First-principles data

NaMn5Ir4As (space group P4/nmm, tetragonal) by r2SCAN → shear modulus 78 GPa, E 189 GPa
SnIr2Te2S (space group P21) by r²SCAN+rVV10 → cell volume per atom 20.5 A^3/atom
Ta2W2O11 (space group C2/m, monoclinic) by r²SCAN+rVV10 → ρ_calc 7.28 g/cm3, ΔE vs. competing phases 27 meV per atom, E_coh per atom 7.00 eV/atom
Sm4(HO2)(SeO4)4(OH)3·4H2O (space group P1, triclinic) by r²SCAN+rVV10 → energy gain upon hole self-trapping 1.48 eV, depth of the hole polaron level 2.96 eV
ScTi5N3 (space group Pmn2_1, orthorhombic) by r2SCAN → bulk modulus K 199 GPa
CuSc5O8 (space group C2, monoclinic), (110) facet by r2SCAN → γ_surf 1.24 J/m²
CsLaZnTe3 (space group Cmcm, orthorhombic) by DD-RSH-CAM with spin-orbit coupling → calculated DD-RSH-CAM direct–fundamental gap difference Eg,dir − Eg 0.04 eV
La3MoN5 (space group I4/mcm, tetragonal) by r2SCAN → ρ_calc 6.85 g/cm3, ΔE vs. competing phases 9 meV per atom, E_coh per atom 5.99 eV/atom